Calculated properties

Within r²SCAN + spin-orbit coupling, CuMg$_{14}$AlO$_{16}$ (space group Pmmm) (remark: The undoped crystal's own electrons and holes change the coefficient by 10 μV/K or more up to 10¹⁸ per cm³ at 900 K, and the second set's often at heavier doping and lower temperature too. Those values hang on the gap, and on giving electrons and holes the same relaxation time. r2SCAN usually makes a gap too narrow. HSE06 gives these bands a gap of 2.64 eV) is found to have an a-axis Seebeck coefficient α$_{a}$ (undoped, T = 600 K) of -566 μV/K, a thermoelectric power of the undoped crystal parallel to the b axis at 600 K of -1062 μV/K and an undoped thermopower at 600 K with ∇T along c of -1066 μV/K.
Within r²SCAN+rVV10, gold-197 Mössbauer spectra of FrK$_{2}$Au$_{3}$Sb$_{2}$ (space group R$\bar{3}$m) is found to have a quadrupole splitting (QS) at the Au site of -4.45 mm/s, a gold electric field gradient (V$_{zz}$) of -41.9 ×10²¹ V/m² and an asymmetry parameter of the electric field gradient at Au of 0.11.
Within r2SCAN meta-GGA, BaPt$_{2}$GeSb (space group P2$_{1}$/m) is found to have an elastic stiffness constant C$_{12}$ of 54.6 GPa and an elastic stiffness constant C$_{22}$ of 163 GPa.
Within r2SCAN meta-GGA, Ca$_{2}$MgPt$_{2}$ (space group C2/c) is found to have a platinum electric field gradient (V$_{zz}$) of -33.3 ×10²¹ V/m² and an asymmetry parameter of the electric field gradient at Pt of 0.25.
MnFeIrAl (space group F$\bar{4}$3m) was studied in r²SCAN + spin-orbit coupling, where its magnetocrystalline anisotropy K equals -3.46 MJ/m³ and its magnetocrystalline anisotropy energy equals -0.57 meV per magnetic atom.
tetragonal NbP(001) on top of monoclinic Zn$_{3}$Mo$_{2}$O$_{9}$(001) was studied in r²SCAN+rVV10, where its interface dipole barrier equals 0.11 eV.
WCrMn (space group Imma) was studied in r²SCAN + spin-orbit coupling, where its m$_{orb}$(W) for M ∥ [1 0 $\bar{4}$] equals -0.011 μB, its m$_{orb}$(Cr) for M ∥ [1 0 $\bar{4}$] equals 0.000 μB, its m$_{orb}$(Mn) for M ∥ [1 0 $\bar{4}$] equals 0.040 μB, its m$_{orb}$(W) for M ∥ [1 0 0.13] equals -0.002 μB, its m$_{orb}$(Cr) for M ∥ [1 0 0.13] equals -0.011 μB and its m$_{orb}$(Mn) for M ∥ [1 0 0.13] equals 0.029 μB.
MnCoRh4Ga2 (space group P4/mmm) was studied in r2SCAN meta-GGA, where its n(Mn 3d) per atom summed over filled states equals 5.5, its Mn 3d-band center vs. E$_{F}$ (occupied states) equals -2.67 eV, its n(Co 3d) per atom summed over filled states equals 7.5, its Co 3d-band center vs. E$_{F}$ (occupied states) equals -3.10 eV, its n(Rh 4d) per atom summed over filled states equals 8.4 and its Rh 4d-band center vs. E$_{F}$ (occupied states) equals -2.76 eV.
Within r²SCAN+rVV10 shifted to the HSE06 gap, Zr2At3Br3 (space group P-62m) is found to have a real refractive index (589 nm) of 1.95.
Ca$_{2}$Ir$_{3}$Zn (space group R$\bar{3}$m) was studied in r2SCAN meta-GGA, where its iridium electric field gradient (V$_{zz}$) equals -25.9 ×10²¹ V/m² and its asymmetry parameter of the electric field gradient at Ir equals 0.60.
Within r2SCAN meta-GGA, Mg$_{3}$Pt$_{4}$Ga (space group I4/mmm) is found to have a platinum electric field gradient (V$_{zz}$) of 18.4 ×10²¹ V/m² and an asymmetry parameter of the electric field gradient at Pt of 0.17.
Within r2SCAN meta-GGA, CoRhIr (space group P3m1) is found to have an iridium electric field gradient (V$_{zz}$) of 6.57 ×10²¹ V/m², an asymmetry parameter of the electric field gradient at Ir of 0.00, an unsigned quadrupole coupling constant (QCC) of Ir of 130 MHz and a highest Ir NQR frequency of 64.8 MHz.